Simulation summary

[r²SCAN+rVV10] IrO2(110) at zero adsorbate coverage, etch step *Ir + *OH + HF(g) → *Ir-F + H2O(g) (HF turning OH into H2O; once the site has reacted with 1 HF), surface unit cell of 1.20 nm² (remark: not checked against measurements; a better way to the gas may need less; a structure isn't fully relaxed; other bonds change too; the saddle covers only part of the step): overall activation energy with desorption included, taken as the largest climb from any state to a later one = 2.71 eV
[r²SCAN+rVV10 on rescaled rev-vdW-DF2 geometries] outward diffusion of H at the Si-terminated hexagonal MoSi2(10-11) surface, from the preferred subsurface site in the top 2.15 Å to the preferred adsorption site, at 1.4 H atoms per nm² (remark: not checked against measurements): zero-point-exclusive overall barrier height = 0.01 eV
[rev-vdW-DF2] P migration toward the interior of ruthenium at its stepped (10-15) surface, θ = 1.0 P atoms nm⁻², penetration from the preferred surface site to the preferred site 2.15–4.3 Å deep (remark: not checked against measurements; a lower route may have been missed): zero-point-exclusive overall barrier height = 6.36 eV, ZPE(TS) − ZPE(IS) = 0.02 eV, preexponential factor A at 300 °C = 2.1e+12 s⁻¹
[ωB97M-V//r²SCAN+rVV10] α-AlF3(01-12) decorated with a single added AlF3 unit, ligand transfer F* + Zn(CH3)2 → CH3* + ZnF(CH3), which hands CH3 to the added Al atom (originally bonded to 5 F), surface unit cell of 1.92 nm² (remark: r2SCAN+rVV10 missed its lab check on barriers; a more strongly bound state lies off this path): overall activation energy with desorption included, taken as the largest climb from any state to a later one = 1.62 eV
[RPBE//r²SCAN+rVV10] β-ZrF4(-111), ligand transfer F* + AlCl(CH3)2 → CH3* + AlFCl(CH3), which hands CH3 to a top Zr atom (originally bonded to 6 F), 1.80 nm² cell (remark: r2SCAN+rVV10 missed its lab check on barriers; a higher saddle may lie on the way; a lower path may exist; a more strongly bound state lies off this path; the barrier may be largely the molecule's release from another site): overall activation energy with desorption included, taken as the largest climb from any state to a later one = 1.04 eV
[r²SCAN+rVV10 on rescaled rev-vdW-DF2 geometries] F diffusion into the Si/Ti-terminated Ti5Si3(0001) surface, F_ads → F_sub for the weakest-bound of 2 adatoms per cell (4.2 atoms nm⁻²), minimum-energy sites, subsurface site taken within the first 2.15 Å, coadsorbates staying on the surface (remark: not checked against measurements; the slab may have a lower magnetic state; the saddle leads to a state with another adatom moved): zero-point-exclusive overall barrier height = 1.67 eV
[rev-vdW-DF2] inward diffusion of O at the Al-terminated NiAl(100) surface, the most weakly bound atom of an adsorbed layer of 10.6 O atoms/nm² (7 per cell), with the others left on the surface, from its most stable site on the surface to that up to 2.15 Å deep (remark: not checked against measurements; the layer reconstructs the surface, and other reconstructions may be lower; metastable, as a structure with a displaced host atom lies lower; a whole plane shifted sideways, so it may depend on the slab's size; the saddle leads to a state with a displaced host atom): zero-point-exclusive overall barrier height = 1.49 eV
[r²SCAN+rVV10] F-covered amorphous HfO2 (6.7 F atoms/nm²), ligand transfer F* + GaCl3 → Cl* + GaFCl2, which hands Cl to a top Hf atom (originally bonded to 5 F and 1 O), surface unit cell of 1.19 nm² (remark: this method missed its lab check on barriers; a higher saddle may lie on the way; a lower path may exist; a more strongly bound state lies off this path; one patch of a glass that a learned potential made; the barrier may be largely the molecule's release from another site; the surface is metastable, as it has a lower form): overall activation energy with desorption included, taken as the largest climb from any state to a later one = 2.24 eV
[RPBE on rescaled rev-vdW-DF2 geometries] outward diffusion of N at the stepped Mo(321) surface, the most weakly bound atom of an adsorbed layer of 5.4 N atoms/nm² (3 per cell), with the others left on the surface, from its most stable site 2.15 to 4.3 Å deep to that up to 2.15 Å deep (remark: not checked against measurements; a whole plane shifted sideways, so it may depend on the slab's size): zero-point-exclusive overall barrier height = 1.07 eV
[RPBE//r²SCAN+rVV10] bare MgO(100), etch step *Mg + *OH + HBr(g) → *Mg-Br + H2O(g) (HBr turning OH into H2O; once the site has reacted with 1 HBr), 1.41 nm² cell (remark: not checked against measurements; a barrierless path may exist; a higher saddle may lie on the way; includes a rearrangement after desorption): effective barrier (largest energy rise from an earlier to a later state along the pathway, including desorption) = 0.95 eV
[HSE06-D3(BJ)//r²SCAN+rVV10] MgF2(110), ligand transfer F* + B(CH3)3 → CH3* + BF(CH3)2, which hands CH3 to a top Mg atom (originally bonded to 5 F), 1.58 nm² cell (remark: r2SCAN+rVV10 missed its lab check on barriers; a lower path may exist; the product has a lower form): overall activation energy with desorption included, taken as the largest climb from any state to a later one = 3.13 eV
[BEEF-vdW on rescaled rev-vdW-DF2 geometries] inward transport of atomic chlorine at the PtSi (011) facet terminated by silicon, axes b < a < c, 1.3 Cl atoms/nm², from its most stable site on the surface to that 2.37 to 4.73 Å deep (remark: not checked against measurements; the saddle leads to a state with a displaced host atom): zero-point-exclusive overall barrier height = 6.81 eV
[r²SCAN+rVV10] α-SiO2 (cristobalite) (101) with 4.9 surface Si-H per nm², etch step (*O)3SiH + HF(g) + H2O(g) → (*O)2SiHF + *OH + H2O(g) (HF breaking the Si-O back bond, with H2O as the proton's relay), 1.63 nm² supercell (remark: this method missed its lab check on barriers; a better way to the gas may need less): effective barrier (largest energy rise from an earlier to a later state along the pathway, including desorption) = 0.86 eV
[RPBE//r²SCAN+rVV10] Ge(100)-(2×1), with one H on each dimer atom, etch step (*Ge)GeBr3 + Br(g) → *Ge• + GeBr4(g) (Br• breaking the last Ge-Ge back bond; once the site has reacted with 2 HBr), 1.28 nm² cell (remark: r2SCAN+rVV10 missed its lab check on barriers; a barrierless path may exist; a structure isn't fully relaxed; its electronic state is in doubt; semilocal DFT tends to lower or remove radicals' barriers): overall activation energy with desorption included, taken as the largest climb from any state to a later one = 0.14 eV
[RPBE on rescaled rev-vdW-DF2 geometries] S diffusion toward the bulk at the Rh(100) surface, θ = 1.7 S atoms nm⁻², penetration from the preferred surface site to the preferred site 2.15–4.3 Å deep (remark: not checked against measurements; the saddle leads to a state with a displaced host atom): zero-point-exclusive overall barrier height = 4.56 eV
[rev-vdW-DF2] N out-diffusion at the Si-terminated MnP-type RhSi(011) surface, lattice parameters b < a < c, adsorbed N at 5.1 atoms/nm² (4 per cell), the weakest-bound one taken from its lowest-energy site up to 2.15 Å deep to its lowest-energy surface site, others left on the surface (remark: not checked against measurements; the saddle leads to a state with another adatom moved): zero-point-exclusive overall barrier height = 1.15 eV, ZPE(TS) − ZPE(IS) = -0.05 eV, preexponential factor A at 300 °C = 1e+13 s⁻¹
[r²SCAN+rVV10] hydroxylated rutile SnO2 (110) surface with terminal and bridging OH densities of 4.7 and 4.7 nm⁻² respectively, reaction O-SnMe(NMe2)2* + H2O → O-SnMe(NMe2)(OH)* + HNMe2 (co-reactant's ligand exchange; following O-H* + SnMe(NMe2)3 → O-SnMe(NMe2)2* + HNMe2; the grafted Sn is bonded to one O and one OH of the surface), surface cell area 1.29 nm² (remark: this method missed its lab check on barriers; a barrierless path may exist; a lower path may exist; a structure isn't fully relaxed; charge probably enters the slab's conduction band, so it's sensitive to the k-mesh and method; no saddle was found; sensitive to the slab's thickness): overall reaction barrier, maximum energy rise from any state to a subsequent state, including product desorption = 0.67 eV
[HSE06-D3(BJ)//r²SCAN+rVV10] ZnF2 (110) surface, ligand transfer F* + GeCl4 → Cl* + GeFCl3, which hands Cl to a top Zn atom (originally bonded to 5 F), surface unit cell of 1.65 nm² (remark: r2SCAN+rVV10 missed its lab check on barriers; a more strongly bound state lies off this path): overall activation energy with desorption included, taken as the largest climb from any state to a later one = 0.77 eV
[r²SCAN+rVV10] bare monoclinic ZrO2(-111), etch step *OH + *OH → *O + H2O(g) (H2O forming from OH and a neighbouring OH; once the site has reacted with 2 HF), 1.33 nm² cell (remark: not checked against measurements; a better way to the gas may need less; the initial surface may have a lower form): overall activation energy with desorption included, taken as the largest climb from any state to a later one = 2.86 eV
[RPBE//r²SCAN+rVV10] bixbyite-structure In2O3(111) surface hydroxylated with 3.4 bridge-bonded OH per nm², reaction OH* + phenol → OPh* + H2O (surface group's replacement), surface cell area 1.78 nm² (remark: not checked against measurements; no saddle was found; the barrier from the intact adsorbed state is unknown; the product isn't quite the equation's): overall reaction barrier, maximum energy rise from any state to a subsequent state, including product desorption = 0.43 eV
[rev-vdW-DF2//r²SCAN+rVV10] RuAl(110) with 1.0 Cl per nm² on the terrace, etch step *RuCl2 + *Cl → RuCl3(g) (the Ru is an adatom, and takes Cl from the terrace), surface unit cell of 1.00 nm² (remark: not checked against measurements; its electronic state is in doubt; r2SCAN+rVV10's magnetism here may be an artefact; the open-shell product is less sure): overall activation energy with desorption included, taken as the largest climb from any state to a later one = 5.43 eV
[BEEF-vdW on rescaled rev-vdW-DF2 geometries] outward diffusion of N at the Nb(110) surface, 1.6 N atoms/nm², from its most stable site 2.15 to 4.3 Å deep to that up to 2.15 Å deep (remark: the same calculation in rev-vdW-DF2 missed its lab check): zero-point-exclusive overall barrier height = 1.79 eV
[rev-vdW-DF2//r²SCAN+rVV10] (110) surface of tantalum carrying 0.8 F per nm² on the terrace, etch step *TaF + *F → TaF2(g) (the Ta is an adatom, and takes F from the terrace), surface unit cell of 1.23 nm² (remark: not checked against measurements; a higher saddle may lie on the way; the open-shell product is less sure): overall activation energy with desorption included, taken as the largest climb from any state to a later one = 5.16 eV
[RPBE//r²SCAN+rVV10] OH-terminated α-Al2O3(0001) with a bridging-OH coverage of 15.3 per nm², reaction O-H* + Ni(iPr-amd)2 → O-Ni(iPr-amd)* + HiPr-amd (first ligand exchange; iPr-amd = N,N'-diisopropylacetamidinato), surface cell area 1.37 nm² (remark: r2SCAN+rVV10 missed its lab check on barriers; a higher saddle may lie on the way; a spin crossing wasn't calculated; the path ends above the lowest product, and the step's own rise may be far lower): overall reaction barrier, maximum energy rise from any state to a subsequent state, including product desorption = 2.71 eV